Computed values

Compound  Symmetry  Case  Functional  Remark  Fermi contact hyperfine coupling a_iso of ¹⁷O [MHz]  Oxygen-17 anisotropic hyperfine constant b, defined by A∥ = a + 2b [MHz]  ¹⁷O quadrupole coupling constant [MHz]  ∫(ρ↑ − ρ↓) dV over the atom's Voronoi cell [electrons]
InGaZnO4  P2/m, No. 10  sulfur on the oxygen site, Ga and Zn ordered in rows, charge +3, spin 1/2, on the O site with 3 In and 1 Zn at a mean 2.12 Å, about C1 symmetry, nucleus: O with 1 S at 1.63 Å, 1 Ga at 1.98 Å and 1 Zn at 2.19 Å, 1.63 Å from the atom with the most spin  DD-PBE0 on HSE06 geometries  this charge is never the stable one  -8.71  -14.0  -10.2  0.071